Calculated properties

When the (100) surface of MgMnBi2S4Br2 (space group C2/m) (12.5 Å film) is calculated with GGA-PBEsol (remark: not the ground state), the electron affinity is 3.91 eV. When PdLaSi2 (space group Cmcm) is calculated with PET-OMat-S (machine-learned potential), the energy of formation is -0.87 eV per atom.